With LDA, we obtain for monoclinic Bi₄CuAu₃ (P2/m) a calculated band gap of 0.0 eV.
With LDA, we obtain for rhombohedral Hg₆CdSe₂Te₅ (R3m) a calculated band gap of 0.0 eV.
When unstrained MnNi (L1_0, P4/mmm) is measured, the band gap is 0 eV (a metal, no gap). Calculations on rhombohedral MnNi (R-3m) (+3% biaxial strain in the (0001) plane, other dimensions held) with PBE yield a calculated band gap of 0.0 eV.
Calculations on tetragonal Sc₂ZnSiO₆ (I4/m) (at 2 GPa) with HSE06+D3(BJ) yield a calculated band gap of 3.8 eV.